Simulation summary

Within r²SCAN + T-matrix and Boltzmann transport, Er on Si's site in 4H-SiC (P63mc) (4H polytype, quasi-cubic (k) Si site, charge +1, 2 unpaired electrons, no free-carrier scattering, 1e20 defects/cm³) (remark: this method missed its lab check on dopants that give free carriers; the defect's scattering is probably a little low; leaves out scattering by the defect's spin or reorientation; rough, as its electronic state depends on the k-points; sensitive to a small gap between the defect's levels) is found to have a lattice thermal conductivity at 300 K (perpendicular to c) of 126 W/(m K) and a lattice thermal conductivity at 300 K (along c) of 115 W/(m K).

Within HSE06 (partly with r²SCAN force constants) + T-matrix and Boltzmann transport, substitutional vanadium on the Ga site in ZnInGaO₄ (IGZO) (#160) (ordered model, charge +2, no free-carrier scattering, 1e20 defects/cm³) (remark: the same calculation in r2SCAN missed its lab check on dopants that give free carriers; the defect's scattering is probably a little low; the real, disordered material conducts heat much less well) is found to have a lattice thermal conductivity at 300 K (along c) of 16.7 W/(m K).